DFT results

oxidation of the Si-Si bond in the silicon cluster model SiF3-SiH2F by H2O2 in aqueous solution, multistep oxidation in 1 M etchant with 3 extra explicit solvent waters by PBE0-D3(BJ)/SMD//B3LYP-D4 (remark: this method missed its lab check) → Gibbs energy of the product complex relative to the separated reactants (25 °C) -545.9 kJ/mol
reaction Ir(Me-amd)(CO)2* → Ir(CO)2* + Me-amd* on Ir(111) precovered with 7.4 Si per nm², 1.61 nm² cell, Me-amd: N,N'-dimethylacetamidinate by r²SCAN+rVV10//rev-vdW-DF2 (remark: the same calculation in rev-vdW-DF2 missed its lab check on clean surfaces' barriers; the barrier may be far too high, as the path may not begin at the reactant's lowest pose; the path may rise further; only an estimate, as no saddle converged) → energy of the transition state relative to the gas-phase reactant -2.11 eV
antipolar orthorhombic Pbca HfO2 with a potassium cation fraction of 6.25% and a compensating oxygen-vacancy concentration of 4.69% of O sites, zero external stress, random alloy modelled by one Hf30K2O61 SQS by DFT-LDA (remark: not checked against measurements; the polar phase is strongly distorted) → energy relative to the polar Pca21 phase -28.4 meV per formula unit
(110) face of bare tantalum, ordered monolayer of the thiol C18H38S (R-SH → RS* + ½ H2, R = octadecyl), packing density 3.72 molecules/nm², 2 per supercell by optB88-vdW on rev-vdW-DF2 geometries (remark: this kind of calculation missed its lab check; such changes were mostly too negative; noisy by about 0.05 eV) → change in work function on coating -2.11 eV
the reaction Zr(Cp)* + H* → Zr* + CpH* on Al-terminated D023-ZrAl3(110) by rev-vdW-DF2 (remark: this method missed its lab check; a lower minimum lies just before the saddle; only an estimate, as no saddle converged) → activation barrier from the separately adsorbed reactants 3.54 eV
amorphous In-Ga-O with In:Ga = 1:1, O atom (bonded to 2 In and 1 Ga; to 2 In and 2 Ga without the defect; 3.74 Å from the defect) at interstitial H (charge -1; as H on metal; nearest metals In at 1.8 Å, In at 2.0 Å, Ga at 3.1 Å, Ga at 3.5 Å and Ga at 3.7 Å) by LAK on r²SCAN geometries (remark: such values missed their lab check; a learned potential made the glass; usually not the lowest form at this charge) → quadrupole coupling C_Q of ¹⁷O 4.42 MHz
aqueous half-reaction [TiCl(OH)3(H2O)2] + H⁺ + e⁻ ⇌ [TiCl(OH)2(H2O)3] by r²SCAN-D4/SMD//B3LYP-D4 with no outer waters (remark: the same calculation in ωB97M-V/SMD missed its lab check; the method's mean absolute error on like measurements is 0.26 V) → standard reduction potential vs SHE -0.79 V
aqueous conversion of [Ce(H2NSO3)(H2O)8]²⁺ (tricapped trigonal prismatic, doublet, ligand bound by 1 sulfuryl O) to [Ce(H2NSO3)(H2O)7]²⁺ (tricapped trigonal prismatic, doublet, ligand bound by 1 amide N and 1 sulfuryl O), balanced by liquid water; ligand, in any protonation state: sulfamate by LC-ωPBE-D3(BJ)/SMD//B3LYP-D4 with no outer waters (remark: not checked against measurements) → standard Gibbs energy change at 25 °C 2.4 kJ/mol